First-principles data

At the r2SCAN-D4//PBE0-D3(BJ) level, the gas-phase reaction Rh(iPr-amd)(CO)2 + H2 → RhH(CO)2 + HiPr-amd (iPr-amd: N,N'-diisopropylacetamidinato) (remark: not checked against measurements) shows a heat of reaction at 298 K (ΔH, negative if exothermic) of 147.2 kJ mol⁻¹.

According to PBEsol, Ni-Si divacancy in Ni3Si [Pm-3m] (remark: the same calculation in r2SCAN missed its lab check on diffusion in compounds; uses lower magnetic states in which it wasn't relaxed) has a migration energy ΔEm of 0.84 eV, an activation energy for diffusion (formation + migration), stoichiometric crystal at 300 °C of 4.69 eV and a diffusion barrier with the lowest metastable state along the pathway as the energy zero of 0.76 eV.